the reaction Ta(CH3)3(NH2)Cl2* → Ta(CH3)3Cl2* + NH2* on N-terminated ε-TaN(10-11)
functional: r2SCAN+rVV10//rev-vdW-DF2
remark: the same calculation in rev-vdW-DF2 missed its lab check; a bond is so stretched that an adsorbate may be little more than its pieces; a pose with a barely broken bond is lower; the barrier may be too low, as DFT didn't follow the whole path
activation energy (E_a) relative to the adsorbed reactant state: 0.12 eV

reaction Co(acac)2* → Co(CH3C(O)CHC(CH2)O)(acac)* + H* on Si-terminated CoSi2(111) precovered with 4.0 CH3 per nm², 1.49 nm² cell, acac: acetylacetonate
functional: r2SCAN+rVV10//rev-vdW-DF2
remark: the same calculation in rev-vdW-DF2 missed its lab check on clean surfaces' barriers; the surface itself rearranges; may be bound too weakly, as this method favours another spin
activation energy (E_a) relative to the adsorbed reactant state: 0.60 eV
apparent activation energy relative to the gas-phase reactant: -1.28 eV

reaction Cu(hfac)(cod)* → Cu(cod)* + hfac* on Al/Cu-terminated θ-CuAl2(101), cod: 1,5-cyclooctadiene, hfac: hexafluoroacetylacetonate
functional: rev-vdW-DF2
remark: this method missed its lab check; it probably has a faster way to split
activation energy (E_a) relative to the adsorbed reactant state: 0.37 eV
apparent activation energy relative to the gas-phase reactant: -2.06 eV

reaction Al(CH3CH(CH2)CH3)* → Al* + CH3CH(CH2)CH3* on Al/Cu-terminated η2-CuAl(001) (axes b < c < a)
functional: RPBE//rev-vdW-DF2
remark: the barrier may be too low, as DFT didn't follow the whole path
activation energy (E_a) relative to the adsorbed reactant state: 0.62 eV